AuSn3Sb (P21/c), (001) surface, 5.9 Å film by BEEF-vdW -> E_vac − EF 4.3 eV